{"compound": "monoclinic NbSnSeS3", "space_group": "Pm", "method": "rVV10", "remark": "doubtful: it includes the strain energy of another functional's geometry", "formation enthalpy [eV atom⁻¹]": -0.68}
{"compound": "rhombohedral LiCo3Fe3Si2Ge2", "space_group": "R3m", "method": "PET-OMat-S (machine-learned potential)", "formation enthalpy [eV atom⁻¹]": -0.27}
{"compound": "tetragonal KNa2SbS4", "space_group": "I-42m", "method": "DFT (PBE)", "formation enthalpy [eV atom⁻¹]": -0.82}
{"compound": "orthorhombic LuAlTa2O8", "space_group": "Immm", "method": "PW91", "remark": "doubtful: it includes the strain energy of another functional's geometry", "formation enthalpy [eV atom⁻¹]": -3.03}
{"compound": "trigonal Al3GaTe2SeS", "space_group": "P3m1", "method": "r2SCAN+rVV10", "remark": "doubtful: it includes the strain energy of another functional's geometry", "formation enthalpy [eV atom⁻¹]": -0.62}
{"compound": "LiSbTe2", "space_group": "P-3m1", "method": "PET-MAD-S 1.6 (machine-learned potential)", "formation enthalpy [eV atom⁻¹]": -0.51}
{"compound": "orthorhombic FePtNi2", "space_group": "Pmmm", "method": "DFT-LDA", "formation enthalpy [eV atom⁻¹]": -0.06}
{"compound": "rhombohedral Mg2HfSnO6", "space_group": "R3", "method": "SevenNet-0 (machine-learned potential)", "formation enthalpy [eV atom⁻¹]": -2.66}
{"compound": "tetragonal Lu2Si4TaNbO16", "space_group": "P-4m2", "method": "r2SCAN meta-GGA", "remark": "doubtful: it includes the strain energy of another functional's geometry", "formation enthalpy [eV atom⁻¹]": -3.25}
{"compound": "cubic Cd3ZnTe4", "space_group": "P-43m", "method": "PBE+D3(BJ)", "remark": "doubtful: it includes the strain energy of another functional's geometry", "formation enthalpy [eV atom⁻¹]": -0.36}
{"compound": "rhombohedral ScInGaAlS6", "space_group": "R3", "method": "MACE-MPA-0 (machine-learned potential)", "formation enthalpy [eV atom⁻¹]": -0.94}
{"compound": "orthorhombic In3AlAsP2Sb", "space_group": "Ima2", "method": "DFT (PBE)", "formation enthalpy [eV atom⁻¹]": -0.25}
{"compound": "monoclinic SnGeSi14", "space_group": "Cm", "method": "r2SCAN meta-GGA", "formation enthalpy [eV atom⁻¹]": 0.04}
{"compound": "orthorhombic CdZnAl2Ga2O8", "space_group": "Imm2", "method": "DFT (PBEsol)", "formation enthalpy [eV atom⁻¹]": -2.18}
{"compound": "Al4B4N4As3P", "space_group": "P-6m2", "method": "PBE+D4", "remark": "doubtful: it includes the strain energy of another functional's geometry", "formation enthalpy [eV atom⁻¹]": -0.28}
{"compound": "monoclinic In2Ga3AlSb3As3", "space_group": "Cm", "method": "PBE+D3(BJ)", "formation enthalpy [eV atom⁻¹]": -0.14}
{"compound": "Ti2CN", "space_group": "R-3m", "method": "DFT (PBEsol)", "remark": "doubtful: it includes the strain energy of another functional's geometry", "formation enthalpy [eV atom⁻¹]": -1.45}
{"compound": "CuInTe2", "space_group": "P-4m2", "method": "PET-OMat-S+D3(BJ) (machine-learned potential)", "formation enthalpy [eV atom⁻¹]": -0.08, "observed": "CuInTe2 (I-42d): formation enthalpy -107.1 kJ/mol"}
{"compound": "monoclinic TiO", "method": "DFT (PBEsol)", "formation enthalpy [eV atom⁻¹]": -2.67, "observed": "formation enthalpy -542.7 kJ/mol (monoclinic, 298 K)"}
{"compound": "aurostibite (AuSb2)", "method": "MACE-MPA-0 (machine-learned potential)", "formation enthalpy [eV atom⁻¹]": -0.08, "observed": "formation enthalpy -19.5 kJ/mol (298 K)"}
{"compound": "K5NaAu2O2", "space_group": "I4/mmm", "method": "r2SCAN meta-GGA", "remark": "doubtful: it includes the strain energy of another functional's geometry", "formation enthalpy [eV atom⁻¹]": -0.85}
{"compound": "WC-type TaN", "method": "DFT (PBE)", "remark": "doubtful: it includes the strain energy of another functional's geometry", "formation enthalpy [eV atom⁻¹]": -1.33, "observed": "TaN (phase not stated): formation enthalpy -58.2 kcal/mol (298 K)"}
{"compound": "orthorhombic AlGaMgO4", "space_group": "Imma", "method": "MACE-MPA-0 (machine-learned potential)", "formation enthalpy [eV atom⁻¹]": -2.70}
{"compound": "monoclinic Y2In2Sc4Al3GaN12", "space_group": "C2", "method": "DFT (PBE)", "formation enthalpy [eV atom⁻¹]": -1.04}